{"compound": "aqueous [Fe(C2H7NO)(H2O)5]³⁺", "system": "octahedral, sextet, ligand bound by 1 alcohol O, protonated at amine N; ligand, in any protonation state: ethanolamine", "method": "ωB97M-V/SMD//B3LYP-D4 with no outer waters", "Wiberg bond order from Fe to the ligand's alcohol O": 0.80, "smallest Fe–O(water) Wiberg bond index (WBI)": 0.18, "largest Fe–O(water) Wiberg bond index": 0.22}
{"compound": "amorphous SiO2 with 4.1 OH per nm²", "system": "bis(2,4-dimethylpentadienyl)ruthenium adsorbed on a full inhibitor layer of (dimethylamino)trimethylsilane (bound by SiMe3(NMe2) + H* → SiC3H9* + C2H7N; 2.8 per nm²), 1.45 nm² cell, gas at 10 Pa", "method": "transition-state theory on rev-vdW-DF2//r²SCAN+rVV10", "remark": "not checked against measurements; one patch of a glass that a learned potential made; the slab has a lower form; with estimated vibrations", "log10(equilibrium coverage) of the molecularly adsorbed species at 250 °C, as a fraction of sites and with reactions neglected": -10.9}
{"compound": "platinum (111) surface with adsorbed NH", "system": "A = 1.29 nm²", "method": "rev-vdW-DF2", "remark": "the surface itself rearranges; at best metastable in rev-vdW-DF2", "adsorbate formation energy averaged over the layer, 14.0 nm⁻², with chemical potentials set by NH3(g) and H2(g) [eV]": 1.78}
{"compound": "reaction Mo(CH2CHCH2)Cp(CO)* → Mo(CH2CHCH2)(CO)* + (Cp)* on Mo(111)", "method": "r²SCAN+rVV10//rev-vdW-DF2", "remark": "the same calculation in rev-vdW-DF2 missed its lab check; DFT didn't follow the whole path", "energy barrier for the surface reaction from the adsorbed initial state [eV]": 0.51}
{"compound": "amorphous ternary oxide containing indium and zinc in a mole ratio of 5 to 1", "system": "O atom (neighbours In at 2.14 Å (which has 6 O), In at 2.21 Å (5 O), In at 2.27 Å (5 O), In at 2.36 Å (5 O); 1.92 Å from the defect) at an O vacancy (charge +2; the missing O was bonded to 2 In and 1 Zn; nearest metals In at 1.9 Å, Zn at 2.0 Å, In at 2.2 Å, In at 3.0 Å and In at 3.2 Å)", "method": "r²SCAN ΔSCF", "remark": "not checked against measurements; a learned potential made the glass; the structure isn't a minimum in HSE06; without the cell's charged background, about 0.2 eV higher per unit of positive charge", "O 1s core-level binding energy shift relative to the O average in the defect-free film [eV]": 0.38}
{"compound": "hydroxylated bixbyite In2O3(111), with 3.4 bridging OH per nm²", "system": "band of the symmetric C-H stretch of CH3 bonded to Si (3 modes per cell) at the reacting site after the step O-H* + SiMe3(NMe2) → O-SiMe3* + HNMe2, 1.8 nm² cell", "method": "rev-vdW-DF2", "remark": "such values missed their lab check in r2SCAN+rVV10; the product may have lower forms", "mean harmonic wavenumber weighted by IR intensity [cm-1]": 2914}
{"compound": "a-InGaZnO (In:Ga:Zn = 4:2:3) with one O atom replaced by F", "system": "4-fold O site, pre-defect In–O distances 2.09/2.19/2.24/2.28 Å", "method": "DD-PBE0", "remark": "a learned potential made the glass; not checked against measurements; one site in one model", "trap depth Ec − Et (-/+) [eV]": -0.36}
{"compound": "bare TiN(100)", "system": "reaction [C4H9S]* + Mo(NtBu)2(NMe2)2 → NMe2* + [C4H9S]Mo(NtBu)2(NMe2) (Mo(NtBu)2(NMe2)2 = bis(tert-butylimido)bis(dimethylamido)molybdenum) at a full inhibitor layer of butanethiol (bound by BuSH → C4H9S* + ½ H2; 5.6 per nm²), less one molecule per cell,, 1.78 nm² cell", "method": "r²SCAN+rVV10", "remark": "not checked against measurements; from a constrained structure, not a true saddle; its electronic state is in doubt; the reference layer relaxed to a lower form", "Ea from the adsorbed state [eV]": 5.74}
{"compound": "ferroelectric orthorhombic HfO2", "system": "hydrogen-carbon pair (H_i–C_O), charge -1, at a 4-fold site of O, C1 symmetry, local vibrational mode: the 3rd highest of 3", "method": "r2SCAN", "remark": "may lie within the host's longitudinal optical band", "fractional contribution of the defect's carbon atom to the kinetic energy of the mode": 0.52, "fractional contribution of the defect's hydrogen atom to the kinetic energy of the mode": 0.22, "mode kinetic energy fraction on O at 2.65 Å from the defect's C": 0.04, "mode kinetic energy fraction on O at 2.60 Å from the defect's C": 0.02}
{"compound": "InGaZnO4 with an amorphous structure", "system": "Zn atom (neighbours O at 1.88, 1.92, 2.06 and 2.08 Å; nearest metal Zn at 3.03 Å; 2.51 Å from the defect) at interstitial H (charge +1; as a hydroxyl; nearest metals Zn at 2.5 Å, Ga at 2.5 Å, In at 2.6 Å, In at 3.4 Å and In at 3.4 Å)", "method": "r2SCAN", "remark": "such values missed their lab check; a learned potential made the glass", "electric quadrupole interaction constant C_Q(⁶⁷Zn) [MHz]": -29.5, "η (EFG)": 0.56}
{"compound": "a-Al2O3 with F coverage of 7.2 nm⁻²", "system": "C atom (bonded to 2 H, O and C) of intact adsorbed EtOH, surface coverage 0.90 nm⁻²", "method": "r²SCAN ΔSCF on r²SCAN+rVV10 geometries", "remark": "not checked against measurements; one small patch, and a learned potential made the glass; the surface is metastable, as it has a lower form", "core-level C 1s binding-energy shift (relative to C bonded to 2 H, O and C in gaseous EtOH) [eV]": 1.20, "initial-state part of the C 1s shift (relative to C bonded to 2 H, O and C in gaseous EtOH) [eV]": 2.03, "final-state (screening) part of the C 1s shift (relative to C bonded to 2 H, O and C in gaseous EtOH) [eV]": -0.83}
{"compound": "CrB-type ScSi", "method": "r2SCAN", "remark": "not checked against measurements", "ρ₀λ product along a (constant mean free path approximation) [×10⁻¹⁶ Ω m²]": 41.7, "b-axis ρ₀λ figure of merit in the constant-mean-free-path approximation [×10⁻¹⁶ Ω m²]": 29.8, "ρ₀λ product along c (constant mean free path approximation) [×10⁻¹⁶ Ω m²]": 7.00, "product of bulk resistivity and electron mean free path, averaged over current directions, with constant mean free path [×10⁻¹⁶ Ω m²]": 15.0}
{"compound": "CN(ads) on IrAl(110), mixed Al–Ir termination", "system": "A = 1.02 nm²", "method": "r²SCAN+rVV10//rev-vdW-DF2", "remark": "not checked against measurements; at best metastable in rev-vdW-DF2; a forced packing, past saturation", "integral formation energy per adsorbate at 12.7 nm⁻² coverage, vs. CH4(g), NH3(g) and H2(g) [eV]": 3.51}
{"compound": "HfF4(100)", "system": "reaction Hf(CF3COO)2* + 2 F* → Hf vacancy + HfF2(CF3COO)2(g) at a top Hf atom (originally bonded to 6 F), 1.52 nm² cell", "method": "rev-vdW-DF2//r²SCAN+rVV10", "remark": "not checked against measurements", "energy required for desorption of the etch product [eV]": 3.52}
{"compound": "nickel silicide (NiSi)", "space_group": "Pnma", "system": "MnP-type cell with c > a > b, [010] shear loading on (101), otherwise stress-free", "method": "r2SCAN", "remark": "past the peak, where the crystal may have given way", "elastic strain energy per atom at a shear strain of 11.8% [meV atom⁻¹]": 65.1}
{"compound": "a-InGaZnO (In:Ga:Zn = 10:1:1)", "system": "O atom (neighbours In at 2.11 Å (which has 5 O), In at 2.23 Å (4 O), In at 2.25 Å (5 O), In at 2.34 Å (5 O); 2.09 Å from the defect) at an O vacancy (charge +2; the missing O was bonded to 4 In; nearest metals In at 2.1 Å, In at 2.3 Å, In at 2.7 Å, In at 2.9 Å and In at 3.2 Å)", "method": "r²SCAN ΔSCF", "remark": "not checked against measurements; a learned potential made the glass; without the cell's charged background, about 0.2 eV higher per unit of positive charge", "O 1s core-level binding energy shift relative to the O average in the defect-free film [eV]": 0.63}
{"compound": "gaseous W(C6H6)(CO)3", "system": "name: (benzene)tricarbonyltungsten", "method": "binary-encounter-Bethe (BEB) theory on Hartree-Fock orbitals with an ωB97M-V threshold", "remark": "not checked against measurements; Hartree-Fock's electronic state may differ from DFT's", "electron-impact total ionization cross section (TICS) at 8 eV [Å²]": 0.451, "electron-impact total ionization cross section (TICS) at 10 eV [Å²]": 1.93, "electron-impact total ionization cross section (TICS) at 12 eV [Å²]": 3.25, "electron-impact total ionization cross section (TICS) at 15 eV [Å²]": 5.34, "electron-impact total ionization cross section (TICS) at 20 eV [Å²]": 9.72, "electron-impact total ionization cross section (TICS) at 30 eV [Å²]": 17.3}
{"compound": "LaF3(0001)", "system": "reaction La(acac)2* + F* → La vacancy + LaF(acac)2(g) at a top La atom (originally bonded to 9 F), 1.33 nm² cell", "method": "r²SCAN+rVV10", "remark": "not checked against measurements; a state may be metastable", "energy required for desorption of the etch product [eV]": 5.61}
{"compound": "8-formula-unit SrTiO3 perovskite supercell with 4 Ba substituted for Sr", "system": "one quasi-random cell, (001) film at +3% biaxial strain, space group Ama2, pseudocubic axes a ≤ b", "method": "LDA", "remark": "not checked against measurements; for one orientation of the dopants; omits the quantum motion that keeps real SrTiO3 non-polar; includes local shifts around the defects", "average Ti polar off-centering along a [Å]": 0.148, "average polar shift of Ti in the b direction [Å]": 0.148, "mean polar displacement Δ_Ti along c [Å]": 0.000}
{"compound": "ordered Hf0.5Zr0.5O2", "space_group": "Pc", "system": "aluminum incorporated on the zirconium sublattice, polar orthorhombic phase, Hf and Zr in alternate (001) planes, charge 0, spin 1/2, about C1 symmetry, nucleus: Zr with 7 O at 2.00 to 2.47 Å, 2.47 Å from the atom with the most spin", "method": "DD-PBE0 on HSE06 geometries", "remark": "a lower, rearranged state exists; the isotropic part is numerically unsure by about 3 MHz; the isotropic part lacks core polarization", "⁹¹Zr Fermi contact term A_iso [MHz]": 5.09}
{"compound": "β-Si3N4", "space_group": "P6_3/m", "system": "iron incorporated on the silicon sublattice, charge 0, spin 2, about Cs symmetry, nucleus: Si with 4 N at 1.71 to 1.74 Å, 3.08 Å from the atom with the most spin, mean of 6 alike", "method": "HSE06", "remark": "the ground state is unsure", "spin-up minus spin-down electron count in the atom's Voronoi cell [electrons]": 0.013, "s-projected spin magnetization within the atom's PAW sphere [electrons]": 0.002, "spin-up minus spin-down p occupation in the atom's PAW sphere [electrons]": 0.005, "d-projected spin magnetization within the atom's PAW sphere [electrons]": 0.005}
{"compound": "aqueous oxidation of the Ge-Ge bond of GeH3-GeH3 (a cluster model of germanium) by peracetic acid", "system": "oxidation in a single elementary step, 1 molar etchant, 3 more waters included explicitly", "method": "ωB97M-V/SMD//B3LYP-D4", "remark": "this method missed its lab check; probably too high, as this functional overestimates saddles with a long O-O bond", "electronic energy of the transition state relative to the separated reactants (2 Ge-O bonds form, Ge-Ge breaks and O-O breaks) [kJ/mol]": 110.5}
{"compound": "the gas-phase dissociative ionization e⁻ + Mo(CO)(N2) → Mo(N2) + CO⁺ + 2 e⁻", "method": "ωB97M-V//ωB97X-D3(BJ)", "remark": "not checked against measurements; a ground state's spin is unsure; a ligand is only loosely held, with no true bond", "thermochemical threshold at 0 K [eV]": 15.18}
{"compound": "hydrogenated amorphous silicon carbide (SiC:H) with 42% H (modelled as Si40C44H60)", "system": "reaction Si-CH3 + NH3 → Si-NH2 + CH4 of one molecule with one Si-CH3 bond, at the bond with the lowest transition state found", "method": "PBE0-D3(BJ) on r²SCAN+rVV10 geometries", "remark": "barely checked against measurements; the glass is a bond-switching model; probably about 0.2 eV too low, to judge by coupled cluster on molecules", "activation energy relative to the molecule's lowest-energy state next to the bond [eV]": 2.01}